Computed values

Compound; Symmetry; System; Method; Remark; Result
Ru2Si; Pnma, No. 62; 0.2 at.% excess Ru; RPBE + transition-state theory with r2SCAN vibrations; "the same calculation in r2SCAN missed its lab check on diffusion in compounds; a lower path may exist"; "activation energy for net-transport (not tracer) diffusion of Ru along the a axis at 300 °C 3.38 eV; log₁₀ of the a-axis Ru diffusivity for net mass transport (not the tracer diffusivity) in cm²/s at 100 °C -45.5; log₁₀ of the a-axis Ru diffusivity for net mass transport (not the tracer diffusivity) in cm²/s at 300 °C -29.6; log₁₀ of the a-axis Ru diffusivity for net mass transport (not the tracer diffusivity) in cm²/s at 400 °C -25.2"
RuAl; Pm-3m, No. 221; 0.2 at.% excess Al; RPBE + transition-state theory with r2SCAN vibrations; "the same calculation in r2SCAN missed its lab check on diffusion in compounds; uses lower magnetic states in which it wasn't relaxed; a lower path may exist"; "Arrhenius activation energy of the Ru net-transport diffusion coefficient (not the tracer one) at 300 °C 2.85 eV; log10 D_Ru (cm²/s) at 100 °C, net transport, not tracer -41.5; log10 D_Ru (cm²/s) at 300 °C, net transport, not tracer -28.1; log10 D_Ru (cm²/s) at 400 °C, net transport, not tracer -24.4"
Ru; P63/mmc, No. 194; -; PBEsol + transition-state theory with r2SCAN vibrations; the same calculation in r2SCAN missed its lab check on diffusion in compounds, but not in pure metals; "local Arrhenius slope −k_B ∂ln D/∂(1/T) at 300 °C for net-transport, non-tracer D of Ru within the basal plane 5.58 eV; base-10 logarithm of the in-plane (basal) diffusion coefficient of Ru for net transport rather than tracer motion, in cm²/s, at 100 °C -74.8; base-10 logarithm of the in-plane (basal) diffusion coefficient of Ru for net transport rather than tracer motion, in cm²/s, at 300 °C -48.5; base-10 logarithm of the in-plane (basal) diffusion coefficient of Ru for net transport rather than tracer motion, in cm²/s, at 400 °C -41.2"
RuSi; Pm-3m, No. 221; 0.2 at.% excess Ru; r2SCAN + transition-state theory with r2SCAN vibrations; "this method missed its lab check on diffusion in compounds; a lower path may exist"; "Arrhenius activation energy of the Ru net-transport diffusion coefficient (not the tracer one) at 300 °C 3.82 eV; log10 D_Ru (cm²/s) at 100 °C, net transport, not tracer -50.6; log10 D_Ru (cm²/s) at 300 °C, net transport, not tracer -32.6; log10 D_Ru (cm²/s) at 400 °C, net transport, not tracer -27.6; pre-exponential factor of the net-transport (not tracer) diffusion coefficient of Ru 9 cm²/s; activation volume for net-transport (non-tracer) diffusion of Ru 1.31 atomic volumes"